compound  symmetry  method  result
AlCaMg  Amm2, No. 38  r²SCAN  unscreened Drude plasma energy 3.61 eV; lowest principal unscreened plasma frequency 2.71 eV; lowest plasmon excitation energy 11.58 eV; quasi-static Q_LSPR (−ε1/ε2) at 633 nm 0.99; solar-weighted absorptance of an optically thick sample 29 %; visible light transmittance of a 10 nm film 31 %
Fe5Si3  Im-3m  r²SCAN  unscreened Drude plasma energy 1.93 eV; lowest plasmon excitation energy 23.67 eV; solar-weighted absorptance of an optically thick sample 48 %; visible light transmittance of a 10 nm film 16 %; mean imaginary part of the interband dielectric function from 800 to 2500 nm 15
AlN3Ti4 MAX phase  -  r²SCAN  unscreened Drude plasma energy 1.68 eV; lowest plasmon excitation energy 13.58 eV; quasi-static Q_LSPR (−ε1/ε2) at 633 nm 0.35; solar-weighted absorptance of an optically thick sample 39 %; visible light transmittance of a 10 nm film 22 %; width of the hyperbolic region 0.00 eV
La3Mg2Zn  P4/mmm, No. 123  r²SCAN  unscreened Drude plasma energy 3.02 eV; lowest plasmon excitation energy 4.84 eV; photon-energy span of the clear window above the plasmon 0.00 eV; quasi-static Q_LSPR (−ε1/ε2) at 633 nm 0.30; solar-weighted absorptance of an optically thick sample 38 %; visible light transmittance of a 10 nm film 25 %